{"formula": "CuAg4 (110) surface", "sg": "P4/mmm, no. 123", "case": "6.1 Å film", "xc": "r2SCAN", "surface energy [J/m²]": 1.09}